First-principles data

| crystal | space group | system | functional | remark | result |
|---|---|---|---|---|---|
| InGa<sub>2</sub>P<sub>3</sub> | C2/m | (100) slab, thickness t = 11.9 Å | r2SCAN | - | calculated band gap 0.71 eV |
| Cs<sub>2</sub>VOF<sub>5</sub> | I4mm | (100) slab, thickness t = 9.3 Å | HSE06 | - | calculated band gap 4.57 eV |
| scandium(III) sulfide | Fddd | As substitutional on S (site 1 of 2), 1 out of 24 | MACE-MPA-0 (machine-learned potential) | - | substitution energy 2.35 eV |
| Pt3In2 | P63/mmc | Na substituting for In (site 2 of 3), 1 in 16 | r2SCAN | - | lattice constant a 5.602 Å; lattice constant c 13.90 Å; mean distance from the doped site to its 6 nearest neighbours 2.816 Å; change in volume per atom 0.151 % |
| NbIr | Pmma | (100) slab, thickness t = 13.7 Å | PBEsol | - | density of states within about 0.2 eV of the Fermi level 0.640 states/eV per atom |
| Ca<sub>3</sub>YAl<sub>8</sub> | P3m1 | - | PBEsol | - | density of states within about 0.4 eV of the Fermi level 0.528 states/eV per atom |
| Pb<sub>2</sub>HgS<sub>3</sub> | C2/m | (100) slab, thickness t = 12.0 Å | LDA | doubtful: it includes the strain energy of another functional's geometry | surface energy 0.38 J/m² |
| In<sub>4</sub>P<sub>2</sub>AsSb | Amm2 | S substitutional on As (site 1 of 2), with 25% sulfur | SG4 | - | calculated gap between filled and empty levels 0.000 eV |
| Ba<sub>3</sub>SrPt<sub>2</sub>O<sub>9</sub> | P-3m1 | K substitutional on Ba (9-fold site), 1 out of 6 | r2SCAN | - | substitution energy 4.16 eV |
| CdZn<sub>2</sub>S<sub>3</sub> | R3m | Ga substitutional on Zn (site 1 of 2), 1 out of 8 | HSE06 | doubtful | net spin moment of the cell 0.250 μB; largest spin moment on one atom 0.077 μB |
| Ti<sub>3</sub>Nb<sub>2</sub>Ru<sub>5</sub> | P4/mmm | (101) slab, thickness t = 12.0 Å | HSE06 | doubtful: it includes the strain energy of another functional's geometry | surface energy 2.77 J/m² |
| SnSi<sub>5</sub>N<sub>8</sub> | F-43m | - | HSE06 | - | formation energy -0.75 eV per atom |
| BaH<sub>4</sub>O<sub>2</sub>Br<sub>2</sub> | C2/c | neutral O monovacancy, relative to the pure elements, supercell of 36 atoms | MACE-MPA-0 (machine-learned potential) | - | formation energy 3.70 eV |
| SrCa<sub>3</sub>Pd<sub>4</sub>Cu<sub>2</sub>Ge<sub>6</sub> | Cm | - | HSE06 | - | formation energy -0.65 eV per atom |
| Pb2SnSTe2 | P3m1 | (11-20) surface, 8.8 Å film | MS1 | - | electron affinity 3.54 eV |
| MgCdS2 | P-4m2 | neutral S vacancy, 32-atom cell | GW (G0W0 from HSE06) | - | calculated widest gap near the Fermi level 3.692 eV; calculated gap between filled and empty levels 3.692 eV |